Simulation summary

| Compound | Space group | Case | Theory | Remark | On-current of the ring's n-type transistor [μA/μm] | On-current of the ring's p-type transistor [μA/μm] |
|---|---|---|---|---|---|---|
| SnSe2 | Fd-3m | level: amset, length: 16, thickness: 5, oxide: 1, gates: 2, supply: 0.7, off: -8 | DEVSIM on a coarser mesh, from AMSET on r2SCAN's bands | with a gap too narrow to bar tunnelling | 679 | 328 |